{"compound": "Sc₃IrO", "space_group": "Cmcm", "system": "neutral Ir-on-Sc antisite defect (15-fold site), supercell size: 30 atoms", "method": "SOGGA", "density of states N(E) averaged over approximately E_F ± 0.4 eV [states/eV per atom]": 0.736}
{"compound": "cubic perovskite CsEuF₃", "system": "La substituting for Eu, 1 in every 8 substituted", "method": "PET-OMat-S (machine-learned potential)", "ΔE_sub [eV]": 1.01}
{"compound": "CsKC₂ (010) surface", "space_group": "Pnma", "system": "film thickness 14.6 Å", "method": "r2SCAN", "surface energy σ [J/m^2]": 0.30}
{"compound": "scheelite-type BaMoO4", "space_group": "I41/a", "system": "Co substituting for Mo, 1 in 4", "method": "r²SCAN+rVV10", "ΔE_sub [eV]": 8.05}
{"compound": "Zr₂ZnIn (100) surface", "space_group": "I4/mmm", "system": "film thickness 4.3 Å", "method": "PET-OMat-S (machine-learned potential)", "surface energy σ [J/m^2]": 1.25}
{"compound": "WMoIrRh", "space_group": "Pmmm", "system": "Au substituting for Rh, 1 in every 8 substituted", "method": "HSE06", "density of states N(E) averaged over approximately E_F ± 0.4 eV [states/eV per atom]": 0.387}
{"compound": "Ag₄Al₇", "space_group": "C2/m", "method": "BEEF-vdW", "density of states N(E) averaged over approximately E_F ± 0.4 eV [states/eV per atom]": 0.317}
{"compound": "orthorhombic bismuth vanadate (010) surface", "system": "film thickness 17.8 Å", "method": "LDA", "theoretical band-gap energy [eV]": 2.57}